When orthorhombic RbKC2O2 in Cmcm (-3% uniaxial strain parallel to [010]) is calculated with DFT-HSE06, the calculated band gap is 3.5 eV.
When rhombohedral Pb6SnSSe6 in R3m is calculated with DFT-r2SCAN (remark: without LO-TO splitting), the highest zone-center phonon frequency is 211 cm⁻¹.
We ran MACE-MPA-0 (machine-learned potential) on tetragonal PbSn2Mg2Te5 in I4mm (+1% uniaxial strain parallel to [110]) and found that its energy relative to the unstrained cell is 0.753 meV/atom and its uniaxial stress, positive in tension is 0.763 GPa.
When Fe5CoNi2 in I4/mmm is calculated with DFT-r2SCAN, the density of states within about 0.2 eV of the Fermi level is 0.539 states/eV per atom, the spin polarisation near the Fermi level is -52.38 % and the largest spin moment on one atom is 2.833 μB.
We ran DD-RSH-CAM on monoclinic C4H8N2O4 in C2/m (+2.4% [100]/[010] shear strain) and found that its calculated smallest direct gap is 7.262 eV.
We ran DFT-r2SCAN on CrMn2Pd in Fm-3m (on the lattice of CrMn2Ni) (remark: doubtful) and found that its density of states within about 0.2 eV of the Fermi level is 0.688 states/eV per atom, its mean Fermi velocity is 4.259 10⁵ m/s, its spin polarisation near the Fermi level is -8.98 %, its elastic constant C11 is 180.4 GPa, its elastic constant C12 is 200.7 GPa and its elastic constant C44 is 120.0 GPa.
When monoclinic Cd2Al2SiGeO8F2 in C2 is calculated with DFT-HSE06, the elastic Debye temperature is 523.9 K.
When monoclinic B4SbAsP2 in Pm (+1.5% [010]/[001] shear strain) is calculated with DFT-HSE06, the mean electron effective mass is 0.30 electron masses.
We ran r2SCAN0 on triclinic Cu2GaAlS4 in P1 and found that its calculated band gap is 2.4 eV.
When Rb3CrO8 in I-42m is calculated with SevenNet-0+D3(BJ) (machine-learned potential), the volume is 16 Å³ per atom.
We ran DFT-PBEsol on SnGe10C3 in Imm2 and found that its volume is 19 Å³ per atom.
We ran DFT-PBEsol on Co2AlCu in P4mm and found that its density of states within about 0.2 eV of the Fermi level is 0.566 states/eV per atom, its mean Fermi velocity is 3.341 10⁵ m/s, its spin polarisation near the Fermi level is -32.60 %, its largest spin moment on one atom is 1.584 μB, its magnetocrystalline anisotropy (positive for an easy axis) is 0.024 meV/atom and its magnetocrystalline anisotropy per volume (positive for an easy axis) is 0.333 MJ/m³.